Simulation summary

crystal & system & method & remark & highest H vibrational frequency in the harmonic approximation [cm⁻¹] & Bader charge on H [e] \\
\hline
hydrogen interstitial (H_i) in amorphous InGaZnO$_{4}$ & -1 charge state, H–Zn and H–In bond lengths 1.69 and 1.85 Å, shortest H···O distance 2.54 Å & r2SCAN & a learned potential made the glass; this method's wavenumbers just missed their lab check & 1726 & -0.45 \\